Calculated properties

[HSEsol+SOC] Ag1 F6 V1 (C2/m), (100) face, t_film = 11.8 Å: theoretical minimum direct band gap = 2.076 eV
[hybrid DFT (HSE06)] Ge1 Sn1 Te2 (Fdd2), (100) face, t_film = 10.8 Å: theoretical minimum direct band gap = 0.511 eV
[TM] Hf2 N2 Se1 (Immm), (010) face, t_film = 12.3 Å: theoretical minimum direct band gap = 2.406 eV
[HISS] Bi2 O3 (Pbcn), (010) face, t_film = 7.8 Å: theoretical minimum direct band gap = 4.223 eV [observed: bulk Bi2 O3 (β, tetragonal, P-421c): band gap = 2.58 eV]
[HISS] Cd1 Cl2 F2 Rb2 (I4/mmm), (100) face, t_film = 11.4 Å: theoretical minimum direct band gap = 5.804 eV
[HSE06+D3] Hf1 S1 Se3 Zr1 (Cm), 2D sheet, 3-layer-thick film: theoretical minimum direct band gap = 1.259 eV
[HISS+SOC] Ba2 Li2 S5 Zr1 (C2/m), (010) face, t_film = 8.0 Å: theoretical minimum direct band gap = 3.428 eV
[hybrid DFT (HSE06)] Mg1 O6 Zn5 (C2/m), (100) face, t_film = 12.8 Å: theoretical minimum direct band gap = 2.677 eV
[DFT (LDA)] Br1 F2 Rb1 (R-3m), (11-20) face, t_film = 9.1 Å: theoretical minimum direct band gap = 2.873 eV
[hybrid DFT (HSE06)] Hg2 Mg3 Se5 (I-4m2), (100) face, t_film = 6.4 Å: theoretical minimum direct band gap = 1.866 eV
[DFT-PBEsol] Cd3 Mg1 S2 Se2 (R3m), (11-20) face, t_film = 10.5 Å: theoretical minimum direct band gap = 1.606 eV
[hybrid DFT (HSE06)] As1 La5 P4 (Immm) (remark: doubtful: the gap is so narrow that the bands may be crossed or inverted): theoretical minimum direct band gap = 0.474 eV
[HSEsol] Cu1 H6 Ir1 K2 (P-3m1), (11-20) face, t_film = 5.6 Å: theoretical minimum direct band gap = 3.380 eV
[hybrid DFT (HSE06)] Li3LaAs2, (10-10) film, about 11 Å thick: theoretical minimum direct band gap = 0.899 eV
[DFT (r2SCAN)] Au1 O2 Y1 (R-3m), (11-20) face, t_film = 12.4 Å: theoretical minimum direct band gap = 2.970 eV
[AM05] Cd1 Pb1 S1 Te1 (R3m), (11-20) face, t_film = 8.4 Å: theoretical minimum direct band gap = 1.686 eV
[HSEsol] Ge3 S2 Se2 Sn1 (R3m), (11-20) face, t_film = 9.8 Å (remark: doubtful): theoretical minimum direct band gap = 1.049 eV
[AM05] In1 S2 Sc1 (P63/mmc), (11-20) face, t_film = 7.3 Å: theoretical minimum direct band gap = 1.465 eV
[hybrid DFT (HSE06)] O3 Pd1 Se1 (C2/m): theoretical minimum direct band gap = 2.510 eV
[DFT (r2SCAN)] Cl1 Na1 O3 (P213), (110) face, t_film = 9.3 Å: theoretical minimum direct band gap = 5.665 eV
[DFT-PBEsol] Ga1 In3 N4 (R-3m): theoretical minimum direct band gap = 0.372 eV
[vdW-DF-C09] LiInSi2O6 (C2/c): theoretical minimum direct band gap = 3.854 eV
[HISS] Cd2 Mg1 O3 (Cc), (010) face, t_film = 15.6 Å: theoretical minimum direct band gap = 3.013 eV
[hybrid DFT (HSE06)] CaZn2Bi2 (P-3m1), (10-11) surface, 7.0 Å film: theoretical minimum direct band gap = 0.918 eV
[HSEsol] In3P2As (C2), (100) surface, 12.6 Å film: theoretical minimum direct band gap = 1.614 eV
[v2-sregTM] Ba1 Cl4 Pb1 (P4/mmm): theoretical minimum direct band gap = 3.738 eV
[HSE03] As1 In3 S3 (Cm), (010) face, t_film = 6.1 Å: theoretical minimum direct band gap = 1.898 eV
[hybrid DFT (HSE06)] Cd1 Ga1 Sb1 Se1 (R3m), (11-20) face, t_film = 19.4 Å: theoretical minimum direct band gap = 1.339 eV
[HISS+SOC] Pb4 S3 Se1 (P21/m), (010) face, t_film = 10.5 Å: theoretical minimum direct band gap = 1.342 eV
[MS-B86bl] F2 O2 Rb1 (C2/m), (010) face, t_film = 8.8 Å: theoretical minimum direct band gap = 0.992 eV
[hybrid DFT (HSE06)] Br1 F2 K3 (Immm), (100) face, t_film = 10.7 Å: theoretical minimum direct band gap = 4.559 eV
[hybrid DFT (HSE06)] Al1 Ga2 In2 Sb5 (I-4m2): theoretical minimum direct band gap = 0.722 eV